Nb3Te2Br4 (P-1), (01-1) surface by r²SCAN+D4 => specific surface energy 0.21 J/m^2
trigonal Li9Sr2Cu19 (P-3m1, no. 164) by r²SCAN+rVV10 => crystal density 4.90 g/cm^3, decomposition energy ΔE_d (compound minus competing phases) 47 meV per atom, crystal binding energy relative to isolated atoms 3.21 eV atom⁻¹, total density of states (TDOS) at E_F 0.36 per eV per atom
monoclinic Pt4SiAs5Se2 (P2_1, no. 4) by r2SCAN => crystal density 10.13 g/cm^3, decomposition energy ΔE_d (compound minus competing phases) 41 meV per atom, crystal binding energy relative to isolated atoms 4.46 eV atom⁻¹, total density of states (TDOS) at E_F 0.25 per eV per atom
cubic Sc4Pd3Si (Im-3m, no. 229) by r2SCAN => shear modulus 38 GPa, Young's modulus E 102 GPa
trigonal Mg3Al4As6S8Cl2 (P-3m1, no. 164) by r²SCAN+rVV10 => E_f -1.12 eV atom⁻¹
Fe3Pd (Fm-3m), (311) surface by r2SCAN => E_vac − E_F 4.06 eV
tetragonal Y2TcRh5B2 (I4/mmm, no. 139) by r2SCAN => calculated bandgap 0.00 eV
tetragonal BaLaHf2N4 (P4/nmm, no. 129) by r2SCAN => crystal density 8.33 g/cm^3, decomposition energy ΔE_d (compound minus competing phases) 70 meV per atom, crystal binding energy relative to isolated atoms 6.34 eV atom⁻¹, total density of states (TDOS) at E_F 0.16 per eV per atom
tetragonal Cu3Ga (I4/mmm, no. 139) by r2SCAN => E_f -0.10 eV atom⁻¹
tetragonal Ba4Ti2Nb10O17F2 (I4/mmm, no. 139) by r2SCAN => crystal density 6.53 g/cm^3, crystal binding energy relative to isolated atoms 6.53 eV atom⁻¹, total density of states (TDOS) at E_F 0.251 per eV per atom
hexagonal Sc2Fe3Co (P6_3/mmc, no. 194) by r2SCAN => maximum atomic magnetic moment μ_max 2.64 μB, saturation magnetisation μ_0M_s 0.92 T, absolute value of the spin polarization at E_F 7 %, min(E_non-FM) − E_FM 147 meV per magnetic atom
rhombohedral YInNHS2 (R-3m, no. 166) by HSEsol => net magnetization 0.00 μ_B/atom
tetragonal PbTi15O32 (P-4m2, no. 115), V_O⁰ by r2SCAN => change in net magnetic moment per vacancy 0.00 μB
Ca4MgTe3Se2 (Immm) by G0W0 with spin-orbit coupling => calculated bandgap 3.06 eV
tetragonal Na8GdGa5Ge6O24(BH4)2 (P-4, no. 81) by r2SCAN (remark: the magnetic order is undecided) => maximum atomic magnetic moment μ_max 6.80 μB, saturation magnetisation μ_0M_s 0.11 T, min(E_non-FM) − E_FM 0.0 meV per magnetic atom
LiHgBO3 (P-6) by r2SCAN => calculated bandgap 1.44 eV
tetragonal LaCo2Al2 (P4/nmm, no. 129) by r2SCAN => crystal density 6.09 g/cm^3, crystal binding energy relative to isolated atoms 4.47 eV atom⁻¹
MgAl2SiN4 (Pc) by HSE06 => calculated bandgap 5.44 eV
monoclinic CaMgAl2Si2N6 (Pc, no. 7) by r2SCAN => E_f -1.47 eV atom⁻¹
monoclinic Cs4Li4Cu2Ga2Se5S3 (C2, no. 5) by r2SCAN => calculated bandgap 1.89 eV
(001)-oriented monoclinic Os4ZnAl6Si surface (P2_1, no. 4) by r2SCAN => specific surface energy 2.10 J/m^2
Li2NiCoO4 (P2/m) by r²SCAN+U => shear modulus 61 GPa, Young's modulus E 161 GPa
trigonal Hf5BN3 (P3m1, no. 156) by r2SCAN => mean surface energy of the equilibrium morphology 1.76 J/m^2, Wulff area ratio A_{hkl}/A_total for the dominant form 96 %, flatness of the crystal's equilibrium form 1, crystal elongation from the Wulff construction 1.07, particle sphericity from the Wulff construction 0.82, formation energy E_f of 5 nm NPs -1.253 eV atom⁻¹
ScSe (P63/mmc), (10-10) surface by r2SCAN => molecular NH3 adsorption energy (DFT, r2SCAN) -1.08 eV
tetragonal LaAlN2 (P4/nmm, no. 129) by r²SCAN+rVV10 => E_f -1.56 eV atom⁻¹
orthorhombic CsNbTeO6 (Imma, no. 74), V_O⁰ by r2SCAN => change in net magnetic moment per vacancy 0.00 μB
triclinic Ca2Cu6Pt7AuO24 (P-1, no. 2) by r²SCAN+U => calculated bandgap 0.50 eV
orthorhombic Ba2InBi2F (P2_12_12_1, no. 19) by r²SCAN+rVV10 => net magnetization 0.00 μ_B/atom
triclinic Ni6IrZn3Ga2 (P1, no. 1) by r2SCAN => shear modulus 70 GPa, Young's modulus E 187 GPa
LiAlSi2As4 (Pmn21) by HSE06 => calculated minimum vertical gap between the valence and conduction bands 1.20 eV, calculated fundamental gap including spin–orbit effects 1.09 eV
Zr4Si5Se (Cmcm), (010) surface by r2SCAN => specific surface energy 0.27 J/m^2
tetragonal Rb2La2Ti3O10 (I4/mmm, no. 139) by r²SCAN+U+rVV10 => shear modulus 55.2 GPa, Young's modulus E 143 GPa